| compound | space group | system | functional | remark | result |
|---|---|---|---|---|---|
| Tl2Ga2SeTe3 | #42 | neutral Se vacancy, 32-atom cell, from the pure elements | DFT-PBEsol | - | defect formation energy 2.16 eV |
| CdZnSnGeO6 | #146 | neutral interstitial Sn, 40-atom cell, from the pure elements | PBE+D3(BJ) | doubtful: it includes the strain energy of another functional's geometry | defect formation energy 2.23 eV |
| Li2TaNbO6 | #146 | Pb at the Li position (site 1 of 2), 1 in 8 | LAK | doubtful | total spin moment per cell 0.207 μ_B; largest atomic spin magnetic moment 0.051 μ_B |
| KHS | #11 | (010) face, 7.3 Å film | DFT-PBE | - | electron affinity (EA) 1.73 eV |
| Ga5AlAs6 | #1 | - | DFT-PBEsol | - | a-axis length 4.028 Å; b-axis length 6.963 Å; c-axis length 10.63 Å |
| AgCuZn2 | #123 | - | PBE+D3 | - | average DOS within approximately ±0.2 eV of the Fermi level 0.254 states/eV per atom; average electron speed at the Fermi level 12.04 10⁵ m/s |
| cubic spinel Ge3N4 | - | S at the N position, 1 in 16 | DFT-PBE | - | a-axis length 8.456 Å; mean distance between the dopant and its 4 nearest neighbours 2.339 Å; change in cell volume per atom 5.231 % |
| HfTaNb2C4 | #99 | neutral Hf-on-Ta antisite defect, 32-atom cell | DFT-PBEsol | - | average DOS within approximately ±0.4 eV of the Fermi level 0.299 states/eV per atom |